| compound | symmetry | method | result |
|---|---|---|---|
| rhombohedral strontium lutetium hafnium oxide SrLu2HfO6 | R-3 | HSE06 | elastic stiffness coefficient c33 205.4 GPa; elastic stiffness coefficient c44 56.95 GPa; Voigt-Reuss-Hill Poisson ratio ν_VRH 0.265; vL (polycrystal) 5.182 km/s; transverse sound velocity vt of the polycrystalline aggregate 2.930 km/s; θD from the mean sound velocity 393.8 K |
| trigonal magnesium cadmium telluride MgCdTe2 | P-3m1 | r2SCAN | elastic stiffness coefficient c33 94.82 GPa; elastic stiffness coefficient c44 5.61 GPa; Voigt-Reuss-Hill Poisson ratio ν_VRH 0.389; vL (polycrystal) 3.391 km/s; transverse sound velocity vt of the polycrystalline aggregate 1.447 km/s; θD from the mean sound velocity 161.4 K |
| K2AgAuTe2 | P-6m2 | PBEsol | elastic stiffness coefficient c33 25.49 GPa; elastic stiffness coefficient c44 10.97 GPa; Voigt-Reuss-Hill Poisson ratio ν_VRH 0.277; vL (polycrystal) 2.964 km/s; transverse sound velocity vt of the polycrystalline aggregate 1.647 km/s; θD from the mean sound velocity 174.3 K |
| tetragonal SnMg6SiO2 | P4/mmm | r2SCAN | elastic stiffness coefficient c33 160.8 GPa; elastic stiffness coefficient c44 64.90 GPa; Voigt-Reuss-Hill Poisson ratio ν_VRH 0.210; vL (polycrystal) 6.911 km/s; transverse sound velocity vt of the polycrystalline aggregate 4.189 km/s; θD from the mean sound velocity 553.6 K |
| trigonal Nb3TiB2Sn2 | P3m1 | r2SCAN | elastic stiffness coefficient c33 263.5 GPa; elastic stiffness coefficient c44 115.1 GPa; Voigt-Reuss-Hill Poisson ratio ν_VRH 0.259; vL (polycrystal) 5.958 km/s; transverse sound velocity vt of the polycrystalline aggregate 3.400 km/s; θD from the mean sound velocity 443.9 K |
| BaMgAl3 | I-4m2 | PBEsol | elastic stiffness coefficient c33 86.99 GPa; elastic stiffness coefficient c44 46.28 GPa; Voigt-Reuss-Hill Poisson ratio ν_VRH 0.212; vL (polycrystal) 5.355 km/s; transverse sound velocity vt of the polycrystalline aggregate 3.235 km/s; θD from the mean sound velocity 367.0 K |
| tetragonal Ca4SbSe2Cl | I4/mmm | HSE06 | elastic stiffness coefficient c33 76.01 GPa; elastic stiffness coefficient c44 22.76 GPa; Voigt-Reuss-Hill Poisson ratio ν_VRH 0.227; vL (polycrystal) 4.713 km/s; transverse sound velocity vt of the polycrystalline aggregate 2.802 km/s; θD from the mean sound velocity 304.7 K |
| trigonal BeNa2GeSb2 | P3m1 | LDA | elastic stiffness coefficient c33 41.29 GPa; elastic stiffness coefficient c44 7.42 GPa; median optical excitation energy 2.654 eV; Voigt-Reuss-Hill Poisson ratio ν_VRH 0.283; vL (polycrystal) 3.770 km/s; transverse sound velocity vt of the polycrystalline aggregate 2.073 km/s |
| trigonal ruthenium iridium silicide RuIr2Si2 | P-3m1 | r2SCAN | elastic stiffness coefficient c33 302.8 GPa; elastic stiffness coefficient c44 134.6 GPa; Voigt-Reuss-Hill Poisson ratio ν_VRH 0.313; vL (polycrystal) 5.554 km/s; transverse sound velocity vt of the polycrystalline aggregate 2.899 km/s; θD from the mean sound velocity 400.8 K |
| rhombohedral aluminum molybdenum oxide Al6MoO12 | R-3 | r2SCAN | elastic stiffness coefficient c33 365.4 GPa; elastic stiffness coefficient c44 151.6 GPa; Voigt-Reuss-Hill Poisson ratio ν_VRH 0.280; vL (polycrystal) 9.619 km/s; transverse sound velocity vt of the polycrystalline aggregate 5.315 km/s; θD from the mean sound velocity 846.9 K |
| Hf2CS MAX phase | P6_3/mmc | r2SCAN | elastic stiffness coefficient c33 356.7 GPa; elastic stiffness coefficient c44 153.0 GPa; Voigt-Reuss-Hill Poisson ratio ν_VRH 0.211; vL (polycrystal) 5.699 km/s; transverse sound velocity vt of the polycrystalline aggregate 3.449 km/s; θD from the mean sound velocity 462.5 K |
| Ir8Co | I4/mmm | r2SCAN | elastic stiffness coefficient c33 606.2 GPa; elastic stiffness coefficient c44 260.3 GPa; Voigt-Reuss-Hill Poisson ratio ν_VRH 0.245; vL (polycrystal) 5.585 km/s; transverse sound velocity vt of the polycrystalline aggregate 3.245 km/s; θD from the mean sound velocity 446.9 K |